DFT results

compound & space group & method & orbital moment μL of V for b-axis magnetisation [μB] & orbital moment μL of V for spins parallel to the a axis [μB] \\
\hline
vanadium molybdenum manganese boride V₂MoMn₃B₄ & Amm2 & r2SCAN + SOC & -0.011 & -0.012 \\